* tantalum niobium carbide TaNbC (space group P2/m, #10), neutral C vacancy (next to 3 Nb and 3 Ta), 24-atom cell, from the pure elements: PET-OMat-S (machine-learned potential) defect formation energy 2.70 eV
* tantalum niobium carbide TaNbC₂ (space group P3̄m1, #164): r²SCAN density of states within about 0.4 eV of the Fermi level 0.408 states/eV per atom
* Cd₃PbS₂Se₂ (space group I4/mmm, #139): r²SCAN density of states within about 0.4 eV of the Fermi level 0.077 states/eV per atom
* Zr-Os compound ZrOs (space group Pm3̄m, #221), (110) facet, 7.0 Å film: GGA-PBE work function 4.41 eV